compound & system & functional & result \\
\hline
product adduct in the gas-phase ligand-exchange reaction of SiH2ClCH3 with Al(CH3)3 to give SiH2(CH3)2 and Al(CH3)2Cl & spin singlet & ωB97X-D3(BJ) & Si-Cl distance (bond that the reaction breaks) 3.58 Å; Si-Cl Mayer bond order (bond that the reaction breaks) 0.02; Al-C distance (bond that the reaction breaks) 3.69 Å; Al-C Mayer bond order (bond that the reaction breaks) 0.00; Si-C distance (bond that the reaction forms) 1.86 Å; Si-C Mayer bond order (bond that the reaction forms) 1.14 \\
the transition state of the gas-phase ligand exchange SiHCl3 + SiF4 → SiHCl2F + SiClF3 & singlet path & ωB97X-D3(BJ) & Si-Cl distance (breaking bond) 2.32 Å; Si-Cl Mayer bond order (breaking bond) 0.65; Si-F distance (breaking bond) 1.88 Å; Si-F Mayer bond order (breaking bond) 0.57; Si-F distance (forming bond) 1.83 Å; Si-F Mayer bond order (forming bond) 0.62 \\
homogeneous gas-phase protolytic reaction between SiHCl3 and HBr producing SiHBrCl2 and HCl & - & ωB97X-D3(BJ) & Si-Cl distance (reacting bond in the first reactant) 2.03 Å; Si-Cl Mayer bond order (reacting bond in the first reactant) 1.22; Hirshfeld charge on the Si in the first reactant 0.35 e; H-Br distance (reacting bond in the second reactant) 1.42 Å; H-Br Mayer bond order (reacting bond in the second reactant) 0.99 \\